First-principles data

MACE-MPA-0 (machine-learned potential) run on HfSnGeSiO8 (Pmmm) finished: formation energy from the elements = -2.35 eV per atom
SevenNet-0 (machine-learned potential) run on MoReTe4, sheet (remark: doubtful: it relaxed to a cell whose proportions differ from the given one's by over 8%) finished: formation energy from the elements = -0.24 eV per atom
PBE run on Cd2Mg3S4Te (R3m) finished: formation energy from the elements = -1.00 eV per atom
PBEsol run on WSO6 (P4/mmm) finished: formation energy from the elements = -1.03 eV per atom